Simulation summary

Within HSE06+D3, TeSe2 (space group C2) (-1% uniaxial strain along [010]) is found to have a calculated minimum direct energy gap of 1.782 eV, a ΔE vs. the undeformed cell of 0.143 meV/atom and a σ (uniaxial, tension positive) of -0.132 GPa.

Within HISS, tetragonal Al4 As3 Ga1 P2 (space group I-4m2, tetragonal) (-1.5% uniaxial strain along [110]) is found to have a calculated minimum direct energy gap of 2.553 eV.

BeAg2GeS4 (space group I-4) (+1.12% shear strain between [110] and [001]) was studied in r2SCAN0+SOC, where its calculated minimum direct energy gap equals 3.624 eV.

Within PBEsol, rhombohedral B7 N1 P6 (space group R3, rhombohedral) is found to have a calculated minimum direct energy gap of 2.397 eV.

Within HSE06, GaMoO4F (space group P4/nmm) is found to have a calculated minimum direct energy gap of 4.747 eV.

Within HSE06, monoclinic Cu3 S2 Tl1 (space group C2/m, monoclinic) is found to have a calculated minimum direct energy gap of 1.401 eV.

BaPbHf2O6 (space group Imm2) was studied in RS-DDH+SOC, where its calculated minimum direct energy gap equals 5.101 eV.

orthorhombic boron monoselenide (space group Fmm2, orthorhombic) was studied in HSE06, where its calculated minimum direct energy gap equals 3.969 eV.